First-principles data

- tantalum niobium sulfide (TaNb3S8) [P2/m, no. 10]: r2SCAN ⟨dNN⟩ (S site, 3-fold coordination) 2.457 angstrom
- Na4MnN2S [P4/mmm, no. 123]: r2SCAN ΔEf -0.38 eV atom⁻¹
- Ga2AlBAs4 [Pm, no. 6], +1.5% uniaxial strain along [100]: MS2 me* 0.20 m0
- iron [I4/mmm, no. 139], +0.8% biaxial strain in the (001) plane: PBE a 2.437 angstrom, lattice parameter c 3.662 angstrom, mass density 8.530 g cm⁻³, mean nearest-neighbor separation 2.437 angstrom, shortest Fe nearest-neighbour distance 2.437 angstrom, longest Fe–X distance (X = first-shell neighbor) 2.514 angstrom; vs expt.: unstrained Fe (cubic): density = 7.86 g/cm³ (293 K)
- BaLiTeF [P4/nmm, no. 129]: PBE+D3(BJ) ΔEf -2.36 eV atom⁻¹
- barium strontium hafnium oxide (BaSrHf2O6) [P4/mmm, no. 123], on the lattice of BaSrTi2O6: rSCAN (remark: doubtful) hole eff. mass (directional harmonic avg.) 1.141 m0
- AuInSn3 intermetallic [Cc, no. 9], -1% uniaxial strain along [001]: r2SCAN V/N 25.2 Å³/atom
- vanadium niobium oxide (VNbO4) [Pmma, no. 51], no spin: PBEsol a 3.893 angstrom, length of lattice vector b 6.212 angstrom, lattice parameter c 8.304 angstrom, mass density 3.437 g cm⁻³, mean nearest-neighbor separation 1.852 angstrom
- Cs2GeSnBr2Cl4 [I4/mmm, no. 139]: PBEsol V/N 32.2 Å³/atom
- Ge3SiO8 [Immm, no. 71], -2.4% uniaxial strain along [100]: PBE a 5.569 angstrom, length of lattice vector b 6.311 angstrom, lattice parameter c 6.325 angstrom, mass density 5.587 g cm⁻³, mean nearest-neighbor separation 1.828 angstrom, shortest Si nearest-neighbour distance 1.775 angstrom
- titanium nickel silicide (TiNiSi2) [P4/mmm, no. 123]: r2SCAN V/N 12.5 Å³/atom
- AgCrSSe [R3m, no. 160]: LDA magnetic moment 0.75 μB per atom
- Cd3SeTe2 [Imm2, no. 44]: WC calculated band gap 0.54 eV
- GaIn2BN4 [Cm, no. 8], at 6 GPa: HSE06@PBE calculated band gap 1.42 eV
- InGa3Al2N6 [Cm], +1% uniaxial strain along [010]: HSE06@PBE calculated band gap 3.07 eV
- InGaSeTe [R3m, no. 160], +1% biaxial strain in the (0001) plane: B3LYP (remark: doubtful: the step to a band edge, which was taken from another method's bands, may not hold here) calculated band gap 0.32 eV